According to harmonic transition-state theory on r2SCAN+rVV10//rev-vdW-DF2, the reaction SiCl* + H* → HCl* + Si* on Si-terminated hexagonal MoSi2(10-11) (remark: the same calculation in rev-vdW-DF2 missed its lab check on barriers) has a log10 of the forward rate constant in s⁻¹ at 200 °C, per site at unit coverages of -7.5, a log10 of the forward rate constant in s⁻¹ at 300 °C, per site at unit coverages of -3.9, a log10 of the forward rate constant in s⁻¹ at 400 °C, per site at unit coverages of -1.4 and a log10 of the reverse rate constant in s⁻¹ at 300 °C, per site at unit coverages of 7.3.